Cu2O(100) slab with 5.6 bridge-bonded OH per nm² (native Cu oxide model), reaction O-H* + Ru(dmpd)2 → O-Ru(dmpd)* + Hdmpd (Ru(dmpd)2 = bis(2,4-dimethylpentadienyl)ruthenium), surface cell area 1.43 nm², p = 10 Pa | transition-state theory on HSE06-D3(BJ)//r2SCAN+rVV10 (remark: not checked against measurements) | activation energy from the local Arrhenius slope for gaseous product desorption at 250 °C: 0.75 eV | base-10 logarithm of the product desorption rate constant in s⁻¹ at 250 °C: 12.2